Computed values

HfO2(-111) (monoclinic, hydroxylated, 2.3 terminal OH nm⁻² + 2.3 bridging OH nm⁻²), N atom (bonded to 2 N, and to Hf of the surface) of intact adsorbed benzotriazole, areal coverage of 0.76 per square nanometer by r²SCAN ΔSCF on r²SCAN+rVV10 geometries (remark: its lab check passed, but had no case like this) → N 1s BE (vs. E_vac of the adsorbate-free surface, one-point calibration to experiment) 406.05 eV
amorphous SiO2 bearing 4.1 OH groups per square nanometer, N atom (in a molecule with no bond to the surface; bonded to 2 C and Sn; accepting an H bond from O) of intact adsorbed Sn(NMe2)4, areal coverage of 0.69 per square nanometer by r²SCAN ΔSCF on r²SCAN+rVV10 geometries (remark: its lab check passed, but had no case like this; one small patch, and a learned potential made the glass; the surface is metastable, as it has a lower form; at best metastable, as a reacted form is lower) → N 1s BE (vs. E_vac of the adsorbate-free surface, one-point calibration to experiment) 404.73 eV
β-Si3N4(0001) with 6.0 NH2 and 6.0 NH per nm², surface N atom (bonded to 3 H and Si; donating an H bond to N, donating an H bond to O, donating an H bond to S; level with the adsorbate-free surface's top heavy atom) beside reacted MeSO3H (split into CH3O3S (with no bond to the surface) and H (on N)), coverage 0.67 per nm² by HSE06 ΔSCF on r²SCAN+rVV10 geometries (remark: its lab check passed, but had no case like this; other products may be lower) → N 1s BE (vs. E_vac of the adsorbate-free surface, one-point calibration to experiment) 404.41 eV, N 1s CLS relative to the substrate component 3.97 eV